Simulation summary

Task: estimate the ωB97M-V//ωB97X-D3(BJ) result for the gas-phase dissociation GeHEt2⁺ → GeHEt⁺ + C2H5 (remark: not checked against measurements).
Answer: dissociation energy at 0 K 3.55 eV

Q: What does transition-state theory on optB88-vdW//r2SCAN+rVV10 give for (cyclopentadienyl)tris(dimethylamido)hafnium adsorbed on a full inhibitor layer of methanesulfonic acid (bound by MeSO3H → CH3SO3* + ½ H2; 5.4 per nm²), less one molecule per cell, on bare Cu(111) slab (surface cell area 1.48 nm²) (remark: not checked against measurements; the reference layer relaxed to a lower form; with estimated vibrations)?
A: The Arrhenius activation energy of molecular desorption (250 °C) is 0.94 eV, the log10 of the rate constant of molecular desorption in s⁻¹ (150 °C) is 7.9, the log10 of the rate constant of molecular desorption in s⁻¹ (250 °C) is 10.0 and the log10 of the rate constant of molecular desorption in s⁻¹ (350 °C) is 11.5.

Q: What does r2SCAN+rVV10 give for the reaction Si-H + HF → Si-F + H2 of one molecule with one Si-H bond in a-SiC:H with 42 at.% H (modeled as Si40C44H60) (at one 1.49 Å bond picked for a low transition state, with the attacked Si bonded to H at 1.49, C at 1.85, C at 1.93 and C at 1.97 Å, and the leaving H to 1 Si, before the molecule comes) (remark: the glass is a bond-switching model)?
A: The Bader charge of the attacked Si is 2.66 e and the Bader charge of the leaving H is -0.67 e.

Q: What does transition-state theory on HSE06-D3(BJ)//r2SCAN+rVV10 give for the reaction O-H* + MoO2(acac)2 → O-MoO(OH)(acac)2* (MoO2(acac)2 = bis(acetylacetonato)dioxomolybdenum) on β-Si3N4(0001) slab carrying 6.0 OH and 6.0 NH surface groups per nm² (A = 1.50 nm², P = 10 Pa) (remark: r2SCAN+rVV10 missed its lab check on sticking probabilities; a higher saddle may lie on the way; an unconfirmed saddle; from a constrained structure, not a true saddle; the product can fall back, so it assumes a further step that takes 1 s; the slab has a lower form; with estimated vibrations)?
A: The log10 of the net rate per site in s⁻¹, ignoring competing reactions (150 °C) is -10.6, the log10 of the net rate per site in s⁻¹, ignoring competing reactions (250 °C) is -10.7, the log10 of the net rate per site in s⁻¹, ignoring competing reactions (350 °C) is -11.6 and the log10 of the net rate per site in s⁻¹, ignoring competing reactions (450 °C) is -12.2.